At the one-shot HSE06 on r²SCAN+rVV10 orbitals and geometries level, an unsupported (11-20) slab of corundum-type α-Al2O3 (space group R-3c) containing 6 cation layers (clean surfaces, biaxial strain ε = -2%, indices of the 4.8 × 4.8 × 13.0 Å bulk cell) (remark: not checked against measurements; the k-mesh can miss a band edge) shows an electron affinity (from the bulk band edge, mean of both faces) of 1.08 eV.
According to one-shot HSE06 on r²SCAN+rVV10 orbitals and geometries, a Pbcn TiO2 (110) slab model (α-PbO2 prototype, 4 cation layers, no substrate) (indexed with a = 4.5 Å, b = 5.5 Å, c = 4.9 Å, no adsorbates) (remark: not checked against measurements; one-shot gaps come out too wide in this compound; the k-mesh can miss a band edge) has an electron affinity (mean of both faces) of 3.67 eV and a calculated band gap (counting any surface states) of 4.55 eV.
At the one-shot HSE06 on r²SCAN+rVV10 orbitals and geometries level, a free-standing (101) film of 5 cation layers cut from tetragonal (P42/nmc) HfO2 (indexed on a 3.6 × 3.6 × 5.2 Å cell, with 1 H2O taken up on each face per 45 Å² cell) (remark: not checked against measurements; sensitive to the arrangement of H; the k-mesh can miss a band edge) shows an electron affinity (from the bulk band edge, mean of both faces) of 1.59 eV.
At the r²SCAN+rVV10 level, a free-standing (001) film of 6 cation layers cut from polar orthorhombic (Pca21) ZrO2 (polar axis c, 1×2 cell, with 2 × (OH⁻ added on the positive face and H⁺ added on the negative face) per 53 Å² cell) (remark: not checked against measurements; sensitive to the arrangement of H; the k-mesh can miss a band edge) shows an electron affinity (from the bulk band edge, polarization's positive face) of 2.36 eV and an electron affinity (from the bulk band edge, polarization's negative face) of 1.44 eV.